DFT results

β-Ti3Au, hafnium incorporated on the titanium sublattice (HfTi), 1 out of 24 / HSE06 hybrid DFT / ΔE_sub 0.26 eV
monoclinic ordered Ta0.5Nb0.5P (space group C2) / DFT (PBEsol) / bulk modulus 211 GPa